{"compound": "ordered Sn0.5Ge0.5TeSe", "system": "atomically thin sheet", "method": "PBE", "remark": "doubtful: the cell and its end members may not have kept one structure", "energy of mixing from SnGeSe4 and SnGeTe4 as such sheets [meV/atom]": 31.42}
{"compound": "ordered Sn0.5Ge0.5Te1.5Se0.5", "system": "atomically thin sheet", "method": "r²SCAN+D3(BJ)", "remark": "doubtful: it includes the strain energy of another functional's geometry", "energy of mixing from SnGeSe4 and SnGeTe4 as such sheets [meV/atom]": 24.14}